Simulation summary

single Zr atom on suspended single-layer 1T-HfS₂ with one V_S in the top face / RPBE on r2SCAN+rVV10 geometries (remark: the same calculation in r2SCAN+rVV10 missed its lab check; may not be converged) / ETS − E_free atom for penetration through the sheet -2.75 eV / relative energy of the pass-through transition state (zero: adatom on pristine sheet) 1.87 eV
one Ti atom on free-standing pristine monolayer 1H-MoS2, at 6% biaxial tension / RPBE on r2SCAN+rVV10 geometries (remark: the same calculation in r2SCAN+rVV10 missed its lab check; may not be converged; the highest hop lies on one face, not in the crossing) / ETS − E_free atom for penetration through the sheet -2.63 eV